Calculated properties

crystal & symmetry & system & theory & full-matrix-element hole mobility [cm²/Vs] \\
\hline
6R-lead iodide & R-3m, No. 166 & carriers: holes & full matrix elements in PBEsol, on HSE06's bands & 22 \\
antifluorite lithium telluride & - & carriers: holes & full matrix elements in PBEsol, on HSE06's bands & 48 \\
magnesium hydride (MgH2) & I4_1/amd, No. 141 & carriers: holes & full matrix elements in PBEsol, on HSE06's bands & 130 \\
zinc-blende beryllium selenide & F-43m, No. 216 & carriers: holes & full matrix elements in PBEsol, on HSE06's bands & 260 \\
Rb2PtICl3 & Amm2, No. 38 & - & full matrix elements in PBEsol, on HSE06's bands & 1 \\
NaLi2H3 & Immm, No. 71 & carriers: holes & full matrix elements in PBEsol, on HSE06's bands & 64 \\